Calculated properties

| Formula | Space group | Functional | Remark | ω_max(Γ) [cm^-1] |
|---|---|---|---|---|
| B4N3P | Amm2, no. 38 | GFN1-xTB (tight binding) | without LO-TO splitting | 1571 |